L21 FeCo2In, (110) surface plane, slab thickness = 8.3 Å / GGA-PBEsol / density of states N(E) averaged over approximately EF ± 0.2 eV: 0.922 states/eV per atom / spin polarisation in the vicinity of the Fermi level: -41.12 % / largest local magnetic moment (spin contribution): 2.759 μB
K3NaTeSO8 (P3m1, trigonal) / GGA-PBEsol (remark: doubtful) / reciprocal of the direction-averaged inverse hole effective mass: 5.261 m_0
Sb4S3Se3 (Pm, monoclinic) / DFT-LDA / V/N: 25 A^3/atom
ZnAl6SnN8 (Pm, monoclinic), V_N× (site 3 of 6), 32-atom simulation cell / GGA-PBE (remark: doubtful: the moment doesn't fit the electron count, so bands are partly filled on this k-mesh) / total spin magnetic moment of the cell: 0.703 μB / largest local magnetic moment (spin contribution): 0.072 μB
HfTiN2 (P4/mmm), Zr substituting for Hf, 12.5% Zr / GGA-PBEsol / density of states N(E) averaged over approximately EF ± 0.4 eV: 0.389 states/eV per atom
BaSr2Zr2SnO9 (Cmmm, orthorhombic) / r²SCAN / mean separation ⟨d⟩ between strontium and its 12 closest neighbors: 2.916 Å
CrB4 (Immm, orthorhombic), (110) surface plane, slab thickness = 4.9 Å / GGA-PBEsol (remark: doubtful) / E_vac − EF: 5.3 eV
MgZnTe2 (P3m1, trigonal), P_Te (next to 3 Mg and 1 Zn), 1 in every 18 substituted / GGA-PBEsol / substitution energy: 1.6 eV